Sc3RuC4 on Si(001)
functional: r²SCAN
interfacial energy: 0.34 J/m^2